With r2SCAN meta-GGA, we obtain for the (201̄) surface plane of In₂PtSr₂ [C2/m] (outermost layer Sr, subsurface Sr and In) a tensile surface stress averaged over directions of 0.5 N/m.
With r2SCAN meta-GGA, we obtain for the (001) surface of Y2IrAgC [P4/mmm] (ending in half a plane of IrAg over Y2C) a tensile surface stress averaged over directions of 1.0 N/m.